## HfTi3N4 (Cmmm), +0.75% shear strain between [100] and [010]
GFN1-xTB (tight binding) results
energy relative to the unstrained cell: 0.185 meV/atom
shear stress: 0.834 GPa

## alpha-CrO4Sr2
DFT (LDA) results
formation energy: -3.07 eV per atom